1. half-Heusler TiCoAs [F-43m]: DFT (PBEsol) volume 14.2 Å³/atom
2. CaLaGaSn [Amm2]: r2SCAN meta-GGA volume 29.4 Å³/atom
3. Hf4C2AsSe [P-6m2, hexagonal], under biaxial strain of -2.25% in the (0001) plane, other dimensions fixed: WC density of states within about 0.2 eV of the Fermi level 0.295 states/eV per atom
4. C10H8Br2F2N2Pd [P-1, triclinic]: rVV10 longest distance from F to its first shell of neighbours 2.207 Å
5. Mg2Zr2PdAuIn2 [P-4m2, tetragonal]: SCAN+rVV10 formation energy -0.55 eV/atom
6. Cs2Rb2Mg4Sb3As [I4mm, tetragonal]: MVS mean electron effective mass 0.33 m_e
7. Ta4Pd3Au [Pm, monoclinic], biaxially strained by +1% in the (100) plane: r2SCAN+SOC theoretical band gap 0.00 eV
8. triiron aluminide [I4/mmm, tetragonal], without spin polarization: r2SCAN meta-GGA (remark: doubtful: it includes the strain energy of another functional's geometry) energy relative to the ferromagnetic start 765.3 meV per Fe atom
9. Ti2N2Te [P-3m1, trigonal]: MACE-MPA-0 (machine-learned potential) shear modulus (Hill average) 36.93 GPa, Young's modulus (Hill average) 98.83 GPa, elastic constant C11 170.3 GPa, elastic constant C12 109.7 GPa, elastic constant C13 66.36 GPa, elastic constant C33 122.8 GPa
10. Mn5Fe2Co3 [P4/mmm]: PBEsol+DMFT largest lasting moment of a d shell in the paramagnet 3.071 μB, largest instantaneous moment of a d shell 3.347 μB
11. Hf2Ti2Cd2AlGa [Pmm2, orthorhombic]: r2SCAN meta-GGA density of states within about 0.4 eV of the Fermi level 0.776 states/eV per atom
12. Cu2HgZrS2Te2 [C2, monoclinic]: r2SCAN meta-GGA volume 25.5 Å³/atom
13. Cs2KYBr6 [Fm-3m, cubic]: HSE06 hybrid DFT (remark: doubtful) hole mass (harmonic mean over directions) 1.850 m_e
14. hexagonal palladium silicide, under biaxial strain of -3% in the (11-20) plane, other dimensions fixed: TM density of states within about 0.2 eV of the Fermi level 0.195 states/eV per atom
15. CoPt2Ni3Si6 [P4mm]: vdW-DF2 formation energy -0.16 eV/atom
16. Hf3ZrPd4Ge4 [Cm, monoclinic]: HSE06 hybrid DFT density of states within about 0.4 eV of the Fermi level 0.203 states/eV per atom